formula, system, theory, remark, result
Al(EtCp)(CH3) adsorbed on Al-terminated Ni2Al3(10-11), -, rev-vdW-DF2, "an adsorbate's ring lies on the surface, and has nearly left its metal", work function change upon adsorption at one adsorbate per 1.21 nm² -0.23 eV; wavenumber of the stiffest harmonic adsorbate mode 3009 1/cm
AlH(N(CH3)3) adsorbed on Al/Cu-terminated η2-CuAl(001) (axes b < c < a), -, rev-vdW-DF2, -, work function change upon adsorption at one adsorbate per 1.23 nm² -1.34 eV; wavenumber of the stiffest harmonic adsorbate mode 3040 1/cm
WCl5 adsorbed on bare Ti(0001), "coverage 0.84 per nm², intact", r2SCAN+rVV10, "the slab's magnetism is unchecked; the slab's magnetism is probably much exaggerated; at best metastable, as a reacted form is lower in r2SCAN+rVV10", work function change upon adsorption 0.86 eV; absolute Hirshfeld spin moment of the adsorbate 0.15 μ_B